With PBE0-D3(BJ)/SMD//B3LYP-D4 with no outer waters, we obtain for the aqueous conversion of [Sr(C10H12N2O8)(H2O)3]²⁻ (tricapped trigonal prismatic, singlet, ligand bound by 2 amine N and 4 carboxyl O) to [Sr(C10H12N2O8)(H2O)]²⁻ (pentagonal bipyramidal, singlet, ligand bound by 2 amine N and 4 carboxyl O) (balanced by liquid water; ligand, in any protonation state: ethylenediaminetetraacetate) (remark: not checked against measurements) a change in standard Gibbs free energy at 25 °C of -20.8 kJ/mol.